DFT results

gas-phase oxidative addition Ru(cymene) + HI → RuH(cymene)I, cymene: p-cymene by ωB97X-D3(BJ) → product I-H distance for the bond that was broken 2.95 Å, MBO of the broken I–H bond in the product 0.02, length of the newly formed Ru–I bond in the product 2.57 Å, Mayer bond order of the new Ru-I bond in the product 1.00, length of the newly formed Ru–H bond in the product 1.60 Å, Mayer bond order of the new Ru-H bond in the product 0.92